hexagonal diamond elemental silicon [No. 194], -1% [1-100] uniaxial strain
functional: PET-OMat-S (machine-learned potential)
lowest zone-centre optic mode frequency (negative when imaginary): 113.4 cm⁻¹

WMoSe2Te2 [P-6m2]
functional: PET-OMat-S+D3(BJ) (machine-learned potential)
lowest zone-centre optic mode frequency (negative when imaginary): 25.46 cm⁻¹

CdF2, sheet
functional: r²SCAN
lowest zone-centre optic mode frequency (negative when imaginary): 258.1 cm⁻¹

ScCuOSe [No. 25], using the ScCuOTe cell parameters
functional: r²SCAN
lowest zone-centre optic mode frequency (negative when imaginary): 61.08 cm⁻¹

SiGe2C [P-4m2], +0.5% uniaxial strain along [100]
functional: GGA-PBEsol
lowest zone-centre optic mode frequency (negative when imaginary): 116.9 cm⁻¹

MgCdS$_{2}$ [No. 166], -0.8% [11-20] uniaxial strain
functional: GGA-PBE
lowest zone-centre optic mode frequency (negative when imaginary): 106.7 cm⁻¹
relative permittivity ε$_{r}$ (electronic contribution, averaged over directions): 6.881
mean long-wavelength refractive index: 2.623

Li8SnO6 [R-3]
functional: GGA-PBEsol
lowest zone-centre optic mode frequency (negative when imaginary): 194.1 cm⁻¹

LaScTe$_{3}$ [No. 156]
functional: MACE-MPA-0+D3(BJ) (machine-learned potential)
remark: doubtful: it relaxed to a cell whose proportions differ from the given one's by over 8%
lowest zone-centre optic mode frequency (negative when imaginary): 36.02 cm⁻¹